A neutral Sn antisite on the Na site in Na2SnF6 (sodium hexafluorostannate) (#162) (pure-element reservoirs, 27-atom supercell) was studied in BLYP (remark: doubtful: it includes the strain energy of another functional's geometry), where its formation energy equals 4.41 eV.
A neutral Ta vacancy (site 2 of 3) in Ta3Mo3C4 (P4mm) (40-atom cell, from the pure elements) was studied in r2SCAN+SOC, where its formation energy equals 3.98 eV.
Within PET-OMAD-S (machine-learned potential), a neutral native Al interstitial in Al3CuLa2 (#194) (pure-element reservoirs, 36-atom supercell) is found to have a formation energy of 1.72 eV.
Within DFT-PBEsol, a neutral Br vacancy (site 1 of 2) in Rb2WClBr5 (I4mm) (36-atom cell, from the pure elements) (remark: doubtful: a missing or small moment may come from starting with too little spin, or none) is found to have a formation energy of 2.64 eV.
A neutral missing Ge atom (site 2 of 11) in SnGe11 (#6) (Sn-rich limit, 24-atom supercell) was studied in SCAN (remark: doubtful: it includes the strain energy of another functional's geometry), where its formation energy equals 1.69 eV.
Within DFT (LDA), a neutral missing Ti atom (next to 8 Al and 4 Ti) in Al10Nb3Ti3 (#65) (pure-element reservoirs, 32-atom supercell) (remark: doubtful: it includes the strain energy of another functional's geometry) is found to have a formation energy of 1.96 eV.
A neutral interstitial H atom in AgNa2P (#63) (pure-element reservoirs, 32-atom supercell) was studied in r2SCAN+D4, where its formation energy equals 0.89 eV.
Within DFT-PBEsol, a neutral missing Ni atom in CuNi4Sc (#216) (pure-element reservoirs, 24-atom supercell) (remark: doubtful) is found to have a formation energy of 1.62 eV.
Within PET-OMat-S (machine-learned potential), a neutral missing Mg atom in Rh5VMg2B2 (#127) (pure-element reservoirs, 40-atom supercell) is found to have a formation energy of 2.52 eV.
Within r2SCAN+rVV10+SOC, a neutral missing Sr atom (9-fold site) in AuSr6N (#12) (pure-element reservoirs, 32-atom supercell) (remark: doubtful: it includes the strain energy of another functional's geometry) is found to have a formation energy of 1.47 eV.
Within DFT (LDA), a neutral missing Pd atom (site 6 of 7) in BiPd14Pt (#38) (pure-element reservoirs, 32-atom supercell) (remark: doubtful: it includes the strain energy of another functional's geometry) is found to have a formation energy of 1.11 eV.
A neutral native S interstitial in ordered PtS0.5Se1.5 (#156) (pure-element reservoirs, 24-atom supercell) was studied in optB88-vdW (remark: doubtful: it includes the strain energy of another functional's geometry), where its formation energy equals 1.89 eV.